Calculated properties

WTaAlO$_7$ (space group P2$_1$/c)
functional: r2SCAN+rVV10
ΔH$_f$: -2.81 eV/atom

NiCu$_3$O$_4$ (space group P$\bar{1}$)
functional: r2SCAN+U
ΔH$_f$: -0.90 eV/atom

ScPdTe$_3$ (space group P6$_3$/mmc)
functional: r2SCAN+rVV10
ΔH$_f$: -0.83 eV/atom

In$_2$GeS$_5$ (space group C2/m)
functional: r²SCAN
ΔH$_f$: -0.61 eV/atom

SrYGaTe4 (space group P-31m)
functional: r²SCAN
ΔH$_f$: -1.30 eV/atom

SnCdK$_2$ (space group Cmcm)
functional: r²SCAN
ΔH$_f$: -0.29 eV/atom

Al$_2$PdFe (space group Fm$\bar{3}$m)
functional: LDA
ΔH$_f$: -0.60 eV/atom

Mg5Se3 (space group P4/mmm)
functional: r2SCAN+rVV10
ΔH$_f$: -0.75 eV/atom

NiMo$_5$P$_2$ (space group I4/mcm)
functional: r2SCAN+rVV10
ΔH$_f$: -0.25 eV/atom

Ga$_3$PtSc$_4$ (space group Amm2)
functional: revTPSS
ΔH$_f$: -0.81 eV/atom

NbFe$_2$N$_2$ (space group P$\bar{3}$)
functional: r2SCAN+rVV10
ΔH$_f$: -0.35 eV/atom

VNbAl$_2$Te$_6$ (space group P$\bar{1}$)
functional: r2SCAN+rVV10
ΔH$_f$: -0.54 eV/atom